PbZnO2 (No. 61) (temperature: 300) was studied in Boltzmann equation in r2SCAN, where its directionally averaged lattice thermal conductivity κL at 300 K from the r2SCAN phonon BTE equals 0.92 W m-1 K-1, its mean phonon Γ/ω (r2SCAN, 300 K) equals 6.1 % and its off-diagonal share of κ_lat at 300 K with the r2SCAN meta-GGA equals 49 %.
PbThTe3 (Fddd) (temperature: 300) was studied in Boltzmann equation in r2SCAN, where its directionally averaged lattice thermal conductivity κL at 300 K from the r2SCAN phonon BTE equals 0.63 W m-1 K-1, its lowest directional κL at 300 K (r2SCAN, phonon BTE) equals 0.47 W m-1 K-1, its max/min LTC anisotropy at 300 K (DFT-r2SCAN + BTE) equals 1.65, its average phonon linewidth-to-frequency ratio at 300 K from the Boltzmann transport equation with r2SCAN equals 3.28 % and its coherence fraction κC/(κP + κC) at 300 K from r2SCAN BTE calculations equals 15.70 %.
Ag2CdGeTe4 (No. 82) (temperature: 300) was studied in Boltzmann equation in r2SCAN, where its directionally averaged lattice thermal conductivity κL at 300 K from the r2SCAN phonon BTE equals 1.11 W m-1 K-1, its lowest directional κL at 300 K (r2SCAN, phonon BTE) equals 1.10 W m-1 K-1, its max/min LTC anisotropy at 300 K (DFT-r2SCAN + BTE) equals 1.02, its average phonon linewidth-to-frequency ratio at 300 K from the Boltzmann transport equation with r2SCAN equals 4.93 % and its coherence fraction κC/(κP + κC) at 300 K from r2SCAN BTE calculations equals 8.03 %.
Within Boltzmann equation in r2SCAN+rVV10, MgZnAsI (No. 164) (temperature: 300) is found to have a directionally averaged lattice thermal conductivity κL at 300 K from the r2SCAN phonon BTE of 2.05 W m-1 K-1, a lowest directional κL at 300 K (r2SCAN, phonon BTE) of 0.66 W m-1 K-1, a max/min LTC anisotropy at 300 K (DFT-r2SCAN + BTE) of 4.12, an average phonon linewidth-to-frequency ratio at 300 K from the Boltzmann transport equation with r2SCAN of 4.36 % and a coherence fraction κC/(κP + κC) at 300 K from r2SCAN BTE calculations of 9.47 %.
La3BiThO4Te (No. 99) (temperature: 300) was studied in Boltzmann equation in r2SCAN, where its directionally averaged lattice thermal conductivity κL at 300 K from the r2SCAN phonon BTE equals 5.80 W m-1 K-1, its minimum over directions of the r2SCAN lattice thermal conductivity (LTC) at 300 K equals 2.43 W m-1 K-1, its κph anisotropy (most conductive over least conductive direction) at T = 300 K in r2SCAN equals 3.1, its mean phonon Γ/ω (r2SCAN, 300 K) equals 1.6 % and its coherence fraction κC/(κP + κC) at 300 K from r2SCAN BTE calculations equals 3.00 %.
ZnGa2GeN4 (No. 82) (temperature: 300, grain: 20) was studied in Boltzmann equation in r2SCAN, where its directionally averaged lattice thermal conductivity κL at 300 K from the r2SCAN phonon BTE equals 87.28 W m-1 K-1, its lowest directional κL at 300 K (r2SCAN, phonon BTE) equals 85.87 W m-1 K-1, its max/min LTC anisotropy at 300 K (DFT-r2SCAN + BTE) equals 1.02, its average phonon linewidth-to-frequency ratio at 300 K from the Boltzmann transport equation with r2SCAN equals 0.32 %, its coherence fraction κC/(κP + κC) at 300 K from r2SCAN BTE calculations equals 0.14 % and its r2SCAN orientationally averaged lattice thermal conductivity κ_lat for 20 nm grains at 300 K equals 10.8 W m-1 K-1.
InAl(BO3)2 (No. 148) (temperature: 300) was studied in Boltzmann equation in r2SCAN, where its directionally averaged lattice thermal conductivity κL at 300 K from the r2SCAN phonon BTE equals 18.85 W m-1 K-1, its minimum over directions of the r2SCAN lattice thermal conductivity (LTC) at 300 K equals 16.7 W m-1 K-1, its max/min LTC anisotropy at 300 K (DFT-r2SCAN + BTE) equals 1.19, its average phonon linewidth-to-frequency ratio at 300 K from the Boltzmann transport equation with r2SCAN equals 0.82 % and its coherence fraction κC/(κP + κC) at 300 K from r2SCAN BTE calculations equals 1.54 %.
Ba3LaAlSiO8 (No. 7) (temperature: 300) was studied in Boltzmann equation in r2SCAN, where its directionally averaged lattice thermal conductivity κL at 300 K from the r2SCAN phonon BTE equals 1.03 W m-1 K-1, its lowest directional κL at 300 K (r2SCAN, phonon BTE) equals 0.87 W m-1 K-1, its max/min LTC anisotropy at 300 K (DFT-r2SCAN + BTE) equals 1.35, its mean phonon Γ/ω (r2SCAN, 300 K) equals 4.7 % and its coherence fraction κC/(κP + κC) at 300 K from r2SCAN BTE calculations equals 37.61 %.
Tl2GaSn(AsO4)3 (No. 198) (temperature: 300) was studied in Boltzmann equation in r2SCAN, where its directionally averaged lattice thermal conductivity κL at 300 K from the r2SCAN phonon BTE equals 1.06 W m-1 K-1, its lowest directional κL at 300 K (r2SCAN, phonon BTE) equals 1.06 W m-1 K-1, its max/min LTC anisotropy at 300 K (DFT-r2SCAN + BTE) equals 1.00, its mean phonon Γ/ω (r2SCAN, 300 K) equals 4.8 % and its off-diagonal share of κ_lat at 300 K with the r2SCAN meta-GGA equals 62 %.
Mg2AlAsN4 (I-4) (temperature: 300) was studied in Boltzmann equation in r2SCAN+rVV10, where its directionally averaged lattice thermal conductivity κL at 300 K from the r2SCAN phonon BTE equals 62.65 W m-1 K-1, its lattice thermal conductivity along the least conductive direction at 300 K (dispersion-corrected r2SCAN) equals 61.5 W m-1 K-1, its max/min LTC anisotropy at 300 K (DFT-r2SCAN + BTE) equals 1.05, its average phonon linewidth-to-frequency ratio at 300 K from the Boltzmann transport equation with r2SCAN equals 0.36 % and its coherence fraction κC/(κP + κC) at 300 K from r2SCAN BTE calculations equals 0.18 %.
wurtzite GaSb (No. 186) (temperature: 300) was studied in Boltzmann equation in r2SCAN+rVV10, where its directionally averaged lattice thermal conductivity κL at 300 K from the r2SCAN phonon BTE equals 29.34 W m-1 K-1, its lowest directional κL at 300 K (r2SCAN, phonon BTE) equals 26.69 W m-1 K-1, its max/min LTC anisotropy at 300 K (DFT-r2SCAN + BTE) equals 1.15, its mean fractional phonon linewidth ⟨Γ/ω⟩ at T = 300 K from vdW-corrected r²SCAN equals 0.5 % and its coherence fraction κC/(κP + κC) at 300 K from r2SCAN BTE calculations equals 0.10 %. In experiments on GaSb (cubic, F-43m), the thermal conductivity is 0.33 W/(cm K) (300 K).
Ag3Cu3Ta2Te8 (R3m) (temperature: 300) was studied in Boltzmann equation in r2SCAN, where its directionally averaged lattice thermal conductivity κL at 300 K from the r2SCAN phonon BTE equals 1.77 W m-1 K-1, its lowest directional κL at 300 K (r2SCAN, phonon BTE) equals 1.76 W m-1 K-1, its max/min LTC anisotropy at 300 K (DFT-r2SCAN + BTE) equals 1.01, its average phonon linewidth-to-frequency ratio at 300 K from the Boltzmann transport equation with r2SCAN equals 2.61 % and its coherence fraction κC/(κP + κC) at 300 K from r2SCAN BTE calculations equals 3.32 %.
GdYH2O2 (P-4m2) (temperature: 300) was studied in Boltzmann equation in r2SCAN (remark: without scattering by spins), where its directionally averaged lattice thermal conductivity κL at 300 K from the r2SCAN phonon BTE equals 23.84 W m-1 K-1, its minimum over directions of the r2SCAN lattice thermal conductivity (LTC) at 300 K equals 21.6 W m-1 K-1 and its max/min LTC anisotropy at 300 K (DFT-r2SCAN + BTE) equals 1.15.
Ag2MgSnSe4 (Pc) (temperature: 300) was studied in Boltzmann equation in r2SCAN, where its directionally averaged lattice thermal conductivity κL at 300 K from the r2SCAN phonon BTE equals 0.51 W m-1 K-1, its lowest directional κL at 300 K (r2SCAN, phonon BTE) equals 0.45 W m-1 K-1, its max/min LTC anisotropy at 300 K (DFT-r2SCAN + BTE) equals 1.26, its average phonon linewidth-to-frequency ratio at 300 K from the Boltzmann transport equation with r2SCAN equals 6.82 % and its coherence fraction κC/(κP + κC) at 300 K from r2SCAN BTE calculations equals 24.00 %.
Within Boltzmann equation in r2SCAN, La3AgIn2Se8 (No. 122) (temperature: 300) is found to have a directionally averaged lattice thermal conductivity κL at 300 K from the r2SCAN phonon BTE of 0.42 W m-1 K-1, a lowest directional κL at 300 K (r2SCAN, phonon BTE) of 0.41 W m-1 K-1, a max/min LTC anisotropy at 300 K (DFT-r2SCAN + BTE) of 1.11, a mean phonon Γ/ω (r2SCAN, 300 K) of 5.5 % and an off-diagonal share of κ_lat at 300 K with the r2SCAN meta-GGA of 59 %.
Within Boltzmann equation in r2SCAN, NaCaTi2W2FeCo3As6 (No. 6) (temperature: 300) is found to have a directionally averaged lattice thermal conductivity κL at 300 K from the r2SCAN phonon BTE of 8.09 W m-1 K-1, a minimum over directions of the r2SCAN lattice thermal conductivity (LTC) at 300 K of 2.47 W m-1 K-1, a κph anisotropy (most conductive over least conductive direction) at T = 300 K in r2SCAN of 4.6, a mean phonon Γ/ω (r2SCAN, 300 K) of 0.7 % and a coherence fraction κC/(κP + κC) at 300 K from r2SCAN BTE calculations of 2.52 %.
Within Boltzmann equation in r2SCAN, YMo(BO3)2 (No. 148) (temperature: 300) (remark: without scattering by spins) is found to have a directionally averaged lattice thermal conductivity κL at 300 K from the r2SCAN phonon BTE of 11.75 W m-1 K-1, a lowest directional κL at 300 K (r2SCAN, phonon BTE) of 10.68 W m-1 K-1 and a max/min LTC anisotropy at 300 K (DFT-r2SCAN + BTE) of 1.15.
Ra6LuAc(BO3)6 (No. 148) (temperature: 300) was studied in Boltzmann equation in r2SCAN, where its directionally averaged lattice thermal conductivity κL at 300 K from the r2SCAN phonon BTE equals 0.71 W m-1 K-1, its lowest directional κL at 300 K (r2SCAN, phonon BTE) equals 0.62 W m-1 K-1, its max/min LTC anisotropy at 300 K (DFT-r2SCAN + BTE) equals 1.45, its average phonon linewidth-to-frequency ratio at 300 K from the Boltzmann transport equation with r2SCAN equals 7.46 % and its coherence fraction κC/(κP + κC) at 300 K from r2SCAN BTE calculations equals 45.35 %.
Within Boltzmann equation in r2SCAN, AgCu2PSe4 (No. 121) (temperature: 300) is found to have a directionally averaged lattice thermal conductivity κL at 300 K from the r2SCAN phonon BTE of 0.66 W m-1 K-1, a lowest directional κL at 300 K (r2SCAN, phonon BTE) of 0.50 W m-1 K-1, a max/min LTC anisotropy at 300 K (DFT-r2SCAN + BTE) of 1.47, an average phonon linewidth-to-frequency ratio at 300 K from the Boltzmann transport equation with r2SCAN of 6.79 % and a coherence fraction κC/(κP + κC) at 300 K from r2SCAN BTE calculations of 22.96 %.
calcite-type InBO3 (R-3c) (temperature: 300) was studied in Boltzmann equation in r2SCAN, where its directionally averaged lattice thermal conductivity κL at 300 K from the r2SCAN phonon BTE equals 16.66 W m-1 K-1, its minimum over directions of the r2SCAN lattice thermal conductivity (LTC) at 300 K equals 16.6 W m-1 K-1, its max/min LTC anisotropy at 300 K (DFT-r2SCAN + BTE) equals 1.01, its average phonon linewidth-to-frequency ratio at 300 K from the Boltzmann transport equation with r2SCAN equals 1.06 % and its coherence fraction κC/(κP + κC) at 300 K from r2SCAN BTE calculations equals 1.68 %.
Nb3Sb2Te5 (No. 217) (temperature: 300) was studied in Boltzmann equation in r2SCAN+rVV10, where its directionally averaged lattice thermal conductivity κL at 300 K from the r2SCAN phonon BTE equals 10.66 W m-1 K-1, its lowest directional κL at 300 K (r2SCAN, phonon BTE) equals 10.66 W m-1 K-1, its max/min LTC anisotropy at 300 K (DFT-r2SCAN + BTE) equals 1.00, its average phonon linewidth-to-frequency ratio at 300 K from the Boltzmann transport equation with r2SCAN equals 0.46 % and its coherence fraction κC/(κP + κC) at 300 K from r2SCAN BTE calculations equals 1.99 %.
RaNiO3 (No. 194) (temperature: 300) was studied in Boltzmann equation in r2SCAN, where its directionally averaged lattice thermal conductivity κL at 300 K from the r2SCAN phonon BTE equals 21.49 W m-1 K-1, its minimum over directions of the r2SCAN lattice thermal conductivity (LTC) at 300 K equals 3.14 W m-1 K-1, its κph anisotropy (most conductive over least conductive direction) at T = 300 K in r2SCAN equals 18.5, its mean phonon Γ/ω (r2SCAN, 300 K) equals 1.2 % and its coherence fraction κC/(κP + κC) at 300 K from r2SCAN BTE calculations equals 0.83 %.
NbV3O4(AsO4)4 (No. 75) (temperature: 300) was studied in Boltzmann equation in r2SCAN+rVV10, where its directionally averaged lattice thermal conductivity κL at 300 K from the r2SCAN phonon BTE equals 7.00 W m-1 K-1, its lattice thermal conductivity along the least conductive direction at 300 K (dispersion-corrected r2SCAN) equals 3.24 W m-1 K-1, its max/min LTC anisotropy at 300 K (DFT-r2SCAN + BTE) equals 2.74, its mean fractional phonon linewidth ⟨Γ/ω⟩ at T = 300 K from vdW-corrected r²SCAN equals 1.5 % and its coherence fraction κC/(κP + κC) at 300 K from r2SCAN BTE calculations equals 7.02 %.
Within Boltzmann equation in r2SCAN+rVV10, GeNb2Te4 (No. 14) (temperature: 300) is found to have a directionally averaged lattice thermal conductivity κL at 300 K from the r2SCAN phonon BTE of 9.27 W m-1 K-1, a lowest directional κL at 300 K (r2SCAN, phonon BTE) of 1.33 W m-1 K-1, a maximum-to-minimum directional phonon thermal conductivity ratio at 300 K from vdW-corrected r²SCAN of 10.2, a mean fractional phonon linewidth ⟨Γ/ω⟩ at T = 300 K from vdW-corrected r²SCAN of 0.8 % and a coherence fraction κC/(κP + κC) at 300 K from r2SCAN BTE calculations of 1.00 %.
Within Boltzmann equation in r2SCAN, Ag2ZnSiTe4 (I-42m) (temperature: 300) is found to have a directionally averaged lattice thermal conductivity κL at 300 K from the r2SCAN phonon BTE of 1.40 W m-1 K-1, a lowest directional κL at 300 K (r2SCAN, phonon BTE) of 1.06 W m-1 K-1, a max/min LTC anisotropy at 300 K (DFT-r2SCAN + BTE) of 1.48, an average phonon linewidth-to-frequency ratio at 300 K from the Boltzmann transport equation with r2SCAN of 3.80 % and a coherence fraction κC/(κP + κC) at 300 K from r2SCAN BTE calculations of 7.38 %.
Within Boltzmann equation in r2SCAN, normal spinel Mg2SnO4 (temperature: 300) is found to have a directionally averaged lattice thermal conductivity κL at 300 K from the r2SCAN phonon BTE of 27.70 W m-1 K-1, a minimum over directions of the r2SCAN lattice thermal conductivity (LTC) at 300 K of 27.7 W m-1 K-1, a max/min LTC anisotropy at 300 K (DFT-r2SCAN + BTE) of 1.00, an average phonon linewidth-to-frequency ratio at 300 K from the Boltzmann transport equation with r2SCAN of 1.17 % and a coherence fraction κC/(κP + κC) at 300 K from r2SCAN BTE calculations of 4.02 %.
AlSiCN (No. 160) (temperature: 300, grain: 20) was studied in Boltzmann equation in r2SCAN, where its directionally averaged lattice thermal conductivity κL at 300 K from the r2SCAN phonon BTE equals 259.26 W m-1 K-1, its lowest directional κL at 300 K (r2SCAN, phonon BTE) equals 226.64 W m-1 K-1, its max/min LTC anisotropy at 300 K (DFT-r2SCAN + BTE) equals 1.22, its average phonon linewidth-to-frequency ratio at 300 K from the Boltzmann transport equation with r2SCAN equals 0.17 %, its coherence fraction κC/(κP + κC) at 300 K from r2SCAN BTE calculations equals 0.22 % and its r2SCAN orientationally averaged lattice thermal conductivity κ_lat for 20 nm grains at 300 K equals 32.1 W m-1 K-1.
La2GaSbO7 (Imma) (temperature: 300) was studied in Boltzmann equation in r2SCAN, where its directionally averaged lattice thermal conductivity κL at 300 K from the r2SCAN phonon BTE equals 3.32 W m-1 K-1, its minimum over directions of the r2SCAN lattice thermal conductivity (LTC) at 300 K equals 3.00 W m-1 K-1, its max/min LTC anisotropy at 300 K (DFT-r2SCAN + BTE) equals 1.26, its average phonon linewidth-to-frequency ratio at 300 K from the Boltzmann transport equation with r2SCAN equals 3.60 % and its coherence fraction κC/(κP + κC) at 300 K from r2SCAN BTE calculations equals 16.00 %.
SrLa2Al2O7 (I4mm) (temperature: 300) was studied in Boltzmann equation in r2SCAN, where its directionally averaged lattice thermal conductivity κL at 300 K from the r2SCAN phonon BTE equals 8.07 W m-1 K-1, its minimum over directions of the r2SCAN lattice thermal conductivity (LTC) at 300 K equals 5.30 W m-1 K-1, its max/min LTC anisotropy at 300 K (DFT-r2SCAN + BTE) equals 1.80, its average phonon linewidth-to-frequency ratio at 300 K from the Boltzmann transport equation with r2SCAN equals 2.00 % and its coherence fraction κC/(κP + κC) at 300 K from r2SCAN BTE calculations equals 7.58 %.
Within Boltzmann equation in r2SCAN, BaLa2Th(BO3)4 (No. 2) (temperature: 300) is found to have a directionally averaged lattice thermal conductivity κL at 300 K from the r2SCAN phonon BTE of 2.05 W m-1 K-1, a lowest directional κL at 300 K (r2SCAN, phonon BTE) of 1.87 W m-1 K-1, a max/min LTC anisotropy at 300 K (DFT-r2SCAN + BTE) of 1.21, a mean phonon Γ/ω (r2SCAN, 300 K) of 2.9 % and a coherence fraction κC/(κP + κC) at 300 K from r2SCAN BTE calculations of 21.02 %.
Sn3TeSe2 (No. 14) (temperature: 300) was studied in Boltzmann equation in r2SCAN+rVV10, where its directionally averaged lattice thermal conductivity κL at 300 K from the r2SCAN phonon BTE equals 1.04 W m-1 K-1, its lowest directional κL at 300 K (r2SCAN, phonon BTE) equals 0.63 W m-1 K-1, its max/min LTC anisotropy at 300 K (DFT-r2SCAN + BTE) equals 2.38, its average phonon linewidth-to-frequency ratio at 300 K from the Boltzmann transport equation with r2SCAN equals 1.81 % and its coherence fraction κC/(κP + κC) at 300 K from r2SCAN BTE calculations equals 11.55 %.
Within Boltzmann equation in r2SCAN, Al9PbBi2Sb7Te (No. 160) (temperature: 300) is found to have a directionally averaged lattice thermal conductivity κL at 300 K from the r2SCAN phonon BTE of 6.01 W m-1 K-1, a minimum over directions of the r2SCAN lattice thermal conductivity (LTC) at 300 K of 1.29 W m-1 K-1, a κph anisotropy (most conductive over least conductive direction) at T = 300 K in r2SCAN of 6.5, a mean phonon Γ/ω (r2SCAN, 300 K) of 0.7 % and a coherence fraction κC/(κP + κC) at 300 K from r2SCAN BTE calculations of 2.50 %.